First-principles data

Task: estimate the EAM (force field) result for tetragonal Ti<sub>4</sub>W<sub>5</sub> (I4/mmm) (+3.6% strain applied along the [100] axis).
Answer: volume 16.8 Å³ per atom